At the mBEEF level, a nanosheet of monoclinic Cl1 I1 Zr1 (C2/m, monoclinic) (2L) shows an electron affinity of 3.7 eV. According to HISS, the (100) surface of tetragonal F3 Li2 Rb1 (I4/mmm, tetragonal) (5.8 Å thick) has an electron affinity of 0.7 eV. According to r2SCAN meta-GGA, the (010) surface of monoclinic Au1 Na1 Se2 (P2₁/c, monoclinic) (12.5 Å thick) has an electron affinity of 4.8 eV. According to r2SCAN+D3(BJ), a nanosheet of rhombohedral S1 Sb2 Te2 (R-3m, rhombohedral) (2L) has an electron affinity of 4.2 eV.